Calculated properties

| Formula | Symmetry | Case | Theory | Remark | Defect formation enthalpy ΔHf [eV] |
|---|---|---|---|---|---|
| rock-salt SnTe | - | Te_Sn^{×}, 32-atom cell, Sn-rich | GGA-PBEsol | doubtful | 1.45 |
| orthorhombic NbTi2CN2 | Amm2 | v_Nb^{×} (next to 2 C and 4 N), 24-atom cell, from the pure elements | SevenNet-l3i5 (machine-learned potential) | - | 3.46 |
| orthorhombic CuH2AsO4 | Pna21 | v_H^{×} (site 1 of 2), 32-atom cell, from the pure elements | GGA-PBE | - | 0.78 |
| tetragonal Ti2ZrHfN4 | I-4m2 | N_i^{×}, 32-atom cell, from the pure elements | r²SCAN+SOC | doubtful: it includes the strain energy of another functional's geometry | 2.79 |
| SnGe2SeTe2 | P3m1 | neutral Ge vacancy (next to 3 Se and 3 Te), 24-atom cell, from the pure elements | PET-MAD-S 1.6 (machine-learned potential) | doubtful: it includes the strain energy of another functional's geometry | 0.06 |
| rock-salt TiN | Fm-3m | neutral Ti vacancy, 32-atom cell, N-rich | GGA-PBEsol | - | 0.02 |
| hexagonal Ta5Si3 | P63/mcm | C_i^{×}, 32-atom cell, Ta-rich | GGA-PBE | doubtful: it includes the strain energy of another functional's geometry | -2.79 |
| monoclinic Ge7Si3 | Cm | v_Ge^{×} (site 3 of 7), 30-atom cell, Ge-rich | DFT-LDA | doubtful: it includes the strain energy of another functional's geometry | 3.45 |
| monoclinic Sn4Si4C5Ge3 | Pm | v_Sn^{×} (site 1 of 4), 32-atom cell, from the pure elements | DFT-LDA | doubtful: it includes the strain energy of another functional's geometry | 2.84 |
| α-Al2O3 | - | v_Al^{×}, 40-atom cell, Al-rich | MACE-MPA-0+D3(BJ) (machine-learned potential) | - | 12.15 |
| LiNO3 | R-3c | neutral Li vacancy, 40-atom cell, from the pure elements | GGA-PBEsol | - | 5.13 |
| cubic SnCdRh2 | Fm-3m | v_Cd^{×}, 32-atom cell, from the pure elements | GGA-PBEsol | - | 0.84 |
| triclinic AlIn6P2As5 | P1 | v_In^{×} (site 6 of 6), 28-atom cell, from the pure elements | GGA-PBE | doubtful: it includes the strain energy of another functional's geometry | 2.90 |
| rhombohedral GeSi2N4 | R3m | v_N^{×} (site 1 of 4), 28-atom cell, from the pure elements | r²SCAN | doubtful: it includes the strain energy of another functional's geometry | 3.58 |
| orthorhombic InY3N4 | Cmmm | v_In^{×}, 32-atom cell, from the pure elements | GGA-PBEsol | - | 5.14 |
| monoclinic PdSeS | P21/c | v_Se^{×}, 24-atom cell, from the pure elements | MACE-MPA-0 (machine-learned potential) | doubtful: it relaxed to a cell whose proportions differ from the given one's by over 8% | 1.75 |